Calculated properties

At the r2SCAN+rVV10 with HSE06 band edges level, orthorhombic GeAsSe(001) contacted by cubic HfN(100) (remark: this method failed a lab check: a barrier's change between two metals on one substrate) shows a Schottky barrier height for electrons of 0.916 eV and a Schottky barrier height for holes of 1.36 eV.
According to r2SCAN+rVV10 with HSE06 band edges, the K2NiF4-type Ba₂ZrS₄(001)/monoclinic BiVO₄(010) interface has a valence-band offset (Ba₂ZrS₄ minus BiVO₄) of 1.13 eV and a conduction-band offset (Ba₂ZrS₄ minus BiVO₄) of -0.642 eV.
At the r2SCAN meta-GGA level, the Co₃Ni/a-Al₂O₃ interface (remark: a learned potential made the glass) shows a separated-electrode WF of 4.41 eV and a work of separation W_sep without relaxation of 1.69 J m-2.
At the r2SCAN+rVV10 with HSE06 band edges level, the SiO₂(100) [P4₁2₁2]/rhombohedral RbLuS₂(101̄4) interface shows a valence-band offset (SiO₂ minus RbLuS₂) of -3.45 eV and a conduction-band offset (SiO₂ minus RbLuS₂) of 0.874 eV.
According to r2SCAN+rVV10, Fm-3m ScS(100) on F-43m SiC(110) has a shortest interatomic distance across the interface of 2.17 Å and a potential step due to the interface dipole of -2.79 eV.
According to r2SCAN+rVV10 with HSE06 band edges, the tetragonal InGaAs₂(100) [zincblende (110)]/hexagonal WSe₂(0001) interface, fit 2 has a valence-band offset (InGaAs₂ minus WSe₂) of 0.309 eV and a conduction-band offset (InGaAs₂ minus WSe₂) of -0.547 eV.
At the r2SCAN+rVV10 level, the body-centered cubic Mo(110)/tetragonal Hf₃Te₂(001) interface shows a work of separation per unit area of 1.65 J m-2, a shortest interatomic distance across the interface of 2.72 Å and a contact potential across the interface of 0.690 eV.
According to r2SCAN+rVV10, the half-Heusler YPtSb(110)/orthorhombic GeSe(100) interface has a work of separation per unit area of 0.958 J m-2, a shortest interatomic distance across the interface of 2.46 Å and a potential step due to the interface dipole of -0.366 eV.
According to r2SCAN meta-GGA, Hf3AlC [Cmcm] has a formation energy from the elements of -0.68 eV/atom.
At the r2SCAN+rVV10 level, the SiO₂(100) [P4₁2₁2]/triclinic HfZrO₄(101) [baddeleyite (-101)] interface shows a work of separation per unit area of 3.23 J m-2, a shortest interatomic distance across the interface of 1.63 Å and a potential step due to the interface dipole of 5.30 eV.
According to r2SCAN+rVV10, Fm-3m Pd(100) on Pm-3m PbTiO3(100) (remark: this method failed a lab check: work of separation) has a work of separation per unit area of 1.80 J m-2.
According to r2SCAN+rVV10, the trigonal CaMg₂Sb₂(0001)/trigonal Mg₃Sb₂(101̄1) interface, fit 2 has a work of separation per unit area of 1.01 J m-2, a shortest interatomic distance across the interface of 2.87 Å and a potential step due to the interface dipole of -0.166 eV.
At the HSE06 with r2SCAN's spin-orbit shift level, PtO₂/PbI₂ bilayer shows a calculated band gap Eg of PbI₂ of 2.54 eV and a calculated band gap Eg of PtO₂ of 3.43 eV.
According to r2SCAN+rVV10, Zn(0001) on NaF(001) has a separation between the metal and substrate slabs of 2.76 Å.
At the r2SCAN meta-GGA level, the HfIn/a-HfO₂ interface (remark: a learned potential made the glass; this method failed a lab check: effective work function on HfO₂) shows an effective work function of 3.72 eV.
At the r2SCAN+rVV10 level, the hexagonal Ti(0001)/tetragonal TaO₂(100) interface shows a work of separation per unit area of 4.18 J m-2, a shortest interatomic distance across the interface of 2.03 Å and a contact potential across the interface of 0.466 eV.